First-principles data

compound  symmetry  case  functional  remark  result
amorphous In-Zn oxide (In:Zn = 1:3)  -  O atom (neighbours Zn at 1.96 Å (which has 4 O), Zn at 2.05 Å (4 O), In at 2.07 Å (5 O), Zn at 2.36 Å (5 O), Zn at 2.44 Å (5 O)), defect-free, quenched sample 2, 1 eV broadening, energy scale calibrated to ZnO's measured peak  r2SCAN with a full core hole  not checked against measurements; a learned potential made the glass  peak cross-section of the O K-edge absorption (1st of 2 peaks) 0.92 Mb; peak cross-section of the O K-edge absorption (2nd of 2 peaks) 0.40 Mb
shorted parallel-plate capacitor made of (0001)-oriented WZ Al$_{0.75}$Sc$_{0.25}$N and (111)-oriented, silicon-terminated CoSi$_2$ electrodes  -  8 cation planes thick, ordered alloy with zigzag chains of the rarer cation, fluorite-type CoSi2 strained to fit the film, abrupt single-domain model, at the interface that the polarization points away from  r2SCAN+rVV10  not checked against measurements; an electrode reconstructed  areal density of contacts from the film's Al to the electrode's Si 5.6 per nm²; shortest length of contacts from the film's Al to the electrode's Si 2.71 Å; mean length of contacts from the film's Al to the electrode's Si 2.73 Å; areal density of contacts from the film's Sc to the electrode's Si 2.8 per nm²; shortest length of contacts from the film's Sc to the electrode's Si 2.72 Å; mean length of contacts from the film's Sc to the electrode's Si 2.72 Å
Ir  Fm-3m  under a constant hydrostatic tension of 2 GPa, in tension along [111], other stresses relaxed, stress and strain counted from the hydrostatic state  r2SCAN  past the first instability in r2SCAN  transverse strain (along [1-10], at 22.5% tensile strain) -3.1 %
hydroxylated (0001) surface of wurtzite-type ZnO, bearing 5.6 bridging OH groups per square nanometre  -  reaction O-GaMe2* + H2O → O-GaMe(OH)* + CH4 (co-reactant's ligand exchange; following O-H* + GaMe3 → O-GaMe2* + CH4; the grafted Ga is bonded to one O and one OH of the surface), surface cell area 1.08 nm²  HSE06-D3(BJ)//r2SCAN+rVV10  not checked against measurements; the polar slab has an unscreened field  adsorption energy before reaction (negative if bound) -1.22 eV; reaction energy (from the separated reactants to the separated products) -1.21 eV; reaction energy (from the separated reactants to the separated products, at the best site found) -1.32 eV; reaction energy (from the separated reactants to the adsorbed products, before desorption) -1.47 eV; desorption energy of the gaseous product 0.26 eV
Cu  Fm$\bar{3}$m  O hopping between interstitial positions, P_O$_2$ = 1 bar, hypothetical dilute solution with compound formation suppressed  r2SCAN + harmonic transition-state theory  this method missed its lab check on diffusivities  log10 of the permeability in atoms/(m s) (100 °C) 8.8; log10 of the permeability in atoms/(m s) (400 °C) 12.9; log10 of the permeability in atoms/(m s) (800 °C) 14.9
tetragonal (P42/nmc) HfO$_2$ co-doped with Y on 3.12% and Sc on 3.12% of the cation sites, with compensating vacancies on 1.56% of the O sites  -  0 GPa, Hf$_{30}$YScO$_{63}$ quasirandom supercell, single configuration  PBEsol  not checked against measurements; the tetragonal cell is distorted, and is tetragonal only on average  shortest edge of the pseudocubic cell 5.056 Å; middle edge of the pseudocubic cell 5.085 Å; longest edge of the pseudocubic cell 5.161 Å
gas-phase dissociation Zr(OEt)3 → Zr(OEt)2 + OEt  -  -  B2GP-PLYP-D3(BJ)//ωB97X-D3(BJ)  not checked against measurements; a ground state's spin is unsure; a structure keeps a stray imaginary mode  bond dissociation energy at 0 K 5.29 eV
a-InGaZnO$_4$ model prepared by cooling at 270 K/ps  -  O atom (bonded to 2 Ga and 2 Zn; to 2 Ga and 1 Zn without the defect; 2.56 Å from the defect) at an O vacancy holding one H (charge -1; as H on metal; the missing O was bonded to 1 In and 2 Ga; nearest metals Ga at 1.7 Å, Ga at 1.8 Å, In at 2.5 Å, Ga at 3.4 Å and Zn at 3.4 Å)  r2SCAN  such values missed their lab check; a learned potential made the glass; metals trap two of the electrons, and in HSE06 such forms are almost never as stable as charge +1; includes a lasting rearrangement of the glass  quadrupole coupling C_Q of ¹⁷O 3.40 MHz; field-gradient asymmetry η 0.49
a-Ta$_2$O$_5$ with an OH site density of 4.7 sites/nm²  -  bis(cyclopentadienyl)dimethylhafnium adsorbed, 1.27 nm² surface unit cell  r2SCAN+rVV10  not checked against measurements; one patch of a glass that a learned potential made; the slab has a lower form  molecular adsorption energy (negative if bound) -1.39 eV
OSG network (SiCOH) of composition Si$_{32}$C$_{16}$O$_{48}$H$_{32}$ whose bridging units are 25% CH$_2$  -  reaction Si-C + NH3 → Si-NH2 + H-C of one molecule with one Si-C bond, one bond chosen as representative, 1.87 Å long, coordination 2 O + 2 C at the attacked Si and 2 H + 2 Si at the leaving C, angles to the bond at that C 108°, 108°, 120°  transition-state theory on r2SCAN+rVV10  not checked against measurements; the glass is a bond-switching model; may be several orders of magnitude too high; no tunnelling or back reaction  log10 of the rate constant in s⁻¹ (once the molecule is beside the bond, 25 °C) -29.9; log10 of the rate per bond in s⁻¹ (in equilibrium with the gas at 1 bar, 25 °C) -33.5
amorphous indium gallium oxide (In:Ga = 1:5) with self-trapped holes forming a peroxide defect of charge +2  -  on atoms within a few Å of an O site at the top of the valence band, originally bonded to Ga at 1.77 Å, Ga at 1.81 Å  HISS  a learned potential made the glass; not checked against measurements, and a related check on crystals missed; a single hole may be bound too weakly; one site in one model  effective correlation energy U -0.60 eV
gaseous ReI4⁺  -  triplet, cation of: rhenium tetraiodide  ωB97X-D3(BJ)  -  Hirshfeld charge on the Re atom 0.23 e; Hirshfeld charge on each I atom 0.19 e; Hirshfeld spin population on the Re atom 1.30; Hirshfeld spin population on each I atom 0.17